First-principles data

Q: What does CCSD(T) with measured sublimation enthalpies and rev-vdW-DF2's formation energy of the solid give for the overall reaction TiBr$_{4}$(g) + 4 SiH$_{4}$(g) = TiSi$_{2}$(s) + 2 SiBr$_{2}$(g) + 8 H$_{2}$(g)?
A: The ΔH$_{r}$ at 298 K is 2.07 eV.

Task: estimate the r2SCAN-D4//ωB97X-D3(BJ) result for gaseous N2F4 (name: tetrafluorohydrazine).
Answer: adiabatic ionization energy 10.84 eV

Task: estimate the optB88-vdW//rev-vdW-DF2 result for the reaction SiClF* → SiF* + Cl* on Si/Ti-terminated Ti5Si3(0001) (remark: the same calculation in rev-vdW-DF2 missed its lab check; the program warned about an electronic state; the barrier may be too low, as DFT didn't follow the whole path).
Answer: activation energy from the adsorbed reactant 0.48 eV

Task: estimate the DFT (PBEsol) result for Pca2_1 HfO$_{2}$:(La,Sc) with 3.12% La and 3.12% Sc on the cation sublattice and 1.56% charge-compensating V_O on the O sublattice (unstressed, one Hf$_{30}$LaScO$_{63}$ SQS, uniform polarization inversion, SA-type oxygen displacement across the cation planes, Pbcm structure on the path) (remark: not checked against measurements).
Answer: polarisation switching barrier 157.6 meV per formula unit, energy of the switched state referenced to the as-built state, dopants staying on the same sites -2.2 meV per formula unit and P$_{s}$ along c (ΔP/2) 66.4 μC/cm²